Computed values

| crystal | case | method | remark | result |
|---|---|---|---|---|
| amorphous SiO2 with 4.1 F per nm² | O atom (bonded to C and Hf, and to Si of the surface) of intact adsorbed Hf(MeCp)2Me(OMe), coverage 0.69 per nm² | PBEsol ΔSCF on r2SCAN+rVV10 geometries | not checked against measurements; one small patch, and a learned potential made the glass; the surface is metastable, as it has a lower form; partly dissociated, with a bond stretched by over 18% | core-level O 1s binding-energy shift (relative to O bonded to C and Hf in gaseous Hf(MeCp)2Me(OMe)) 2.04 eV |
| fluorinated wurtzite-phase ZnO(10-10) carrying 11.9 F/nm² | O atom (bonded to C, and to Zn of the surface) of intact adsorbed HCOOH, 0.75 nm⁻² coverage | r2SCAN ΔSCF on r2SCAN+rVV10 geometries | not checked against measurements; the surface is metastable, as it has a lower form; at best metastable, as a reacted form is lower | E<sub>B</sub>(O 1s) − E<sub>B</sub>(O 1s, O bonded to C in HCOOH gas) 0.32 eV; initial-state component of the O 1s binding energy shift with respect to O bound to C in gaseous HCOOH 2.06 eV; O 1s core-level shift minus its initial-state part, relative to O bonded to C in gas-phase HCOOH -1.74 eV |